| Formula | Symmetry | Case | Method | Remark | Result |
|---|---|---|---|---|---|
| CuHg2AlS4 | I-4 | - | r2SCAN+rVV10 | - | mass density 5.99 g cm⁻³; energy relative to competing phases 19 meV atom⁻¹; cohesive energy per atom 3.28 eV per atom |
| C1 Nb1 V2 | Cmmm | - | DFT-r2SCAN | - | formation enthalpy -0.4 eV per atom |
| Ca1 Te4 Y2 | P2/m | - | DFT-r2SCAN | - | B$_{0}$ 35 GPa |
| BiScO4 | I41md | - | DFT-r2SCAN | - | mass density 6.79 g cm⁻³; energy relative to competing phases 40 meV atom⁻¹; cohesive energy per atom 5.06 eV per atom |
| pyrochlore Lu$_{2}$Sn$_{2}$O$_{7}$ | - | - | DFT-r2SCAN | - | lattice thermal conductivity along the a axis at 300 K from the Boltzmann transport equation with r2SCAN 2.38 W/(m K); b-axis lattice thermal conductivity at 300 K from the Boltzmann transport equation with r2SCAN 2.38 W/(m K); lattice thermal conductivity along the c axis at 300 K (BTE, r2SCAN) 2.38 W/(m K); r2SCAN BTE mean free path Λ$_{50}$ at 50% thermal conductivity accumulation at 300 K 28.1 nm; κ$_{L}$ (avg., isotopically pure, 300 K, r2SCAN-BTE) 2.39 W/(m K); fractional four-phonon contribution to the inverse lifetime of heat-carrying phonons at 300 K from Boltzmann transport theory at the r2SCAN level 18.7 % |
| Dy5Hg2Bi | I4/mcm | - | DFT-r2SCAN | - | shear modulus 33 GPa; Young's modulus E 85 GPa |
| antiperovskite Er$_{3}$TlC | - | - | DFT-PBEsol | - | B$_{0}$ 90 GPa |
| Sr(N3)2 | Fddd | - | an optimally tuned hybrid (PBE-based, with a spin-orbit correction) | - | theoretical band gap indirectness (E$_{dir}$ − E$_{g}$) from the optimally tuned hybrid 0.04 eV |
| (110)-oriented Ca1 Na1 P1 surface | F-43m | - | DFT-r2SCAN | - | surface energy γ 0.7 J/m^2 |
| In2 Rb3 Sb2 | Immm | - | r2SCAN+rVV10 | - | cell volume per atom 41 Å^3/atom |
| double perovskite Ba$_{2}$NiWO$_{6}$ | - | temperature: 300, grain: 20, mass of: Ba, mass: 40.0 | Boltzmann equation in r2SCAN+U, with Ba's mass set to 40 | without scattering by spins | directionally averaged κ$_{L}$ at 300 K from the r2SCAN+U phonon BTE with one element's mass altered 7.37 W/(m K); maximum directional κ$_{lat}$ at T = 300 K from the phonon BTE with r²SCAN+U force constants and an artificial mass for one element 7.37 W/(m K); lowest directional κ$_{L}$ at 300 K (r2SCAN+U, phonon BTE, one element's mass altered) 7.37 W/(m K); max/min anisotropy of κ$_{lat}$ at 300 K from the r2SCAN+U phonon BTE with mass substitution on one element 1.00; directionally averaged lattice thermal conductivity of the isotopically pure crystal at 300 K from the Boltzmann transport equation using r²SCAN+U, with an altered atomic mass for one element 7.44 W/(m K); a-axis lattice thermal conductivity at 300 K (BTE, r2SCAN+U, atomic mass of one element modified) 7.37 W/(m K) |
| Be1 Ge1 P1 Sb1 | Cc | - | DFT-r2SCAN | - | B$_{0}$ 72 GPa |
| Sc4 Si1 Te3 | Pm-3m | - | r2SCAN+rVV10 | - | mass density 5.12 g cm⁻³; energy relative to competing phases 101 meV atom⁻¹; cohesive energy per atom 4.80 eV per atom; total density of states (TDOS) at E$_{F}$ 0.42 per eV per atom |
| Pb1 Tm1 Zr2 | Cmcm | - | DFT-r2SCAN | - | cell volume per atom 26 Å^3/atom |
| Ca1 Sr1 Zn3 | Cmcm | spin-orbit: if heavy | r2SCAN with the coupling to phonons | - | electronic heat capacity coefficient calculated with r2SCAN, after any correction for spin-orbit interaction 13.79 mJ/(mol K²) |
| kesterite Ag₂GeS₄Zn | I4̄ | - | HSE06 with independent particles | - | HSE06 high-frequency dielectric constant in the independent-particle approximation 5.71; HSE06 absorption coefficient at 248 nm 45.16 per μm |
| stannite Cu2ZnSiTe4 | I-42m | - | r2SCAN+rVV10 | - | minimum optical phonon frequency at q = 0 55 1/cm; highest Γ-point phonon frequency including LO–TO splitting 358 1/cm |
| MgV4S8 | F-43m | - | DFT-r2SCAN | - | formation enthalpy -1.2 eV per atom |
| Cu1 F4 Na2 | P2$_{1}$/c | - | r2SCAN+U | the magnetic order is undecided | magnetic moment 0.1 μB per atom |
| Co9 Eu1 Si2 | I4$_{1}$/amd | - | r2SCAN+DMFT at 600 K with a fixed double counting and no 4f levels on divalent Eu | - | solar-weighted absorptance of a smooth, flat surface from dynamical mean-field theory 34.4 %; reflectance at a wavelength of 5000 nm from dynamical mean-field theory 86 %; plasma energy from the DMFT conductivity integrated up to 0.5 eV 4.58 eV |
| Bi2 In2 Te5 | P-3m1 | - | r2SCAN+rVV10, from the optical spectrum | - | free-carrier plasma frequency ω$_{p}$ 2.30 eV |
| Mg2SeS | P-4m2 | - | G0W0@r2SCAN, with spin-orbit coupling where it matters, averaged at 300 K, over all directions | - | avg. m$_{h}$* at the G0W0 level 1.402 m_e |
| K1 O3 Pd2 | R-3m | carriers: holes | DFT-HSE06 | or more | HSE06 hole effective mass along the heaviest direction without SOC 50 m_e |
| (01-1)-oriented N4 Sr4 Zr1 surface | P-1 | - | DFT-r2SCAN | - | surface energy γ 0.9 J/m^2 |